First-principles data

Within HISS, a neutral Mo vacancy in MoCuAl2 in P4/mmm (32-atom cell) is found to have a density of states within about 0.4 eV of the Fermi energy of 0.204 states/eV per atom, a degree of spin polarisation around EF of 19.28 % and a maximum local spin moment of 0.781 μ_B.
Li6UO6 in R-3m was studied in TASK, where its calculated bandgap equals 2.70 eV.
tetragonal OV₈ in P4₂/mnm was studied in GAM, where its E_form equals -0.37 eV per atom.
Within r²SCAN+SOC, the Vac_N[0] defect (site 2 of 3) in hexagonal ordered W₀.₂Mo₀.₈N in P6̄m2 (relative to the pure elements, supercell of 40 atoms) (remark: doubtful: the cell isn't fully relaxed) is found to have an energy of formation of 0.20 eV.